Computed values

TeSO4 in Cc, fluorine replacing oxygen (site 2 of 4), site fraction 1/16; HSE06 hybrid DFT; calculated widest gap near the Fermi level: 2.318 eV; calculated gap between filled and empty levels: 2.318 eV; net spin moment of the cell: 1 μB; largest spin moment on one atom: 0.190 μB
IrCoGe2 in Fm-3m, (110) surface plane, 8.5 Å thin film; HSE06 hybrid DFT; calculated band gap: 0.00 eV
Sr2OTe in Cmcm, (110) surface plane, 16.2 Å thin film; DFT (PBEsol); electron affinity: 2.62 eV
ordered SnS1.6Se0.4 in C2/m, 2D sheet, 1-layer slab; rVV10; cleavage energy: 0.35 J/m2
gamma-MoC; HSE06 hybrid DFT; bulk modulus: 393 GPa
MnNiSn in F-43m, Co substituting for Ni, 1 in 8; BLYP; density of states within about 0.4 eV of the Fermi level: 0.683 states/eV per atom; spin polarisation near the Fermi level: 13.91 %; net spin moment of the cell: 24.02 μB; largest spin moment on one atom: 3.156 μB
Ti5Pt3Ni2Ge5 in C2, P substituting for Ge (site 1 of 3), 1 in 10; HSE06 hybrid DFT; calculated widest gap near the Fermi level: 0.905 eV; calculated gap between filled and empty levels: 0.000 eV
Rb4PtAs2 in C2/m; r2SCAN meta-GGA; volume: 40.1 Å³/atom